Simulation summary

The (C_O–Cu_i) defect complex in m-HfO2 was studied in HSE (remark: the host may rearrange around C_O–Cu_i(-3); a level of C_O–Cu_i may be missing), where its total magnetic moment in charge state -3 equals 0 μB. Within r²SCAN, the (210) surface of MgS (space group F-43m) (ending in half a plane of Mg over S, from the bulk band edges) is found to have an E_vac − E_VBM of 6.71 eV. A Mg_Lu center in C-type Lu2Si2O7 was studied in r2SCAN with HSE06 band edges (remark: further charges may be stable), where its unpaired electron number in the q = 0 state equals 1 and its unpaired electron number in the q = -1 state equals 0.00. Within r2SCAN with HSE06 band edges, a Ni_Sb center in monoclinic NaSbS2 (space group C2/c) (growth conditions giving the lowest defect formation energy) is found to have a defect formation enthalpy with the Fermi energy at midgap of 0.26 eV.